[DFT-LDA] antipolar Pbca-HfO2 with 6.25% of the host cations replaced by strontium and 3.12% of the oxygen sites left vacant to compensate, Hf30Sr2O62 SQS supercell, one configuration, matched to the polar phase's (001) plane at +2% biaxial strain, own lowest-energy orientation (remark: not checked against measurements): theoretical band gap (counting any defect levels) = 4.12 eV
[HSE06 on r2SCAN+rVV10 geometries] wz-ZnO with Zr and compensating vacancies on 4.17% and 4.17% of the cation lattice sites, respectively, zero external stress, random alloy modelled by one Zn44Zr2O48 SQS (remark: this method missed its lab check): theoretical band gap (counting any defect levels) = 2.29 eV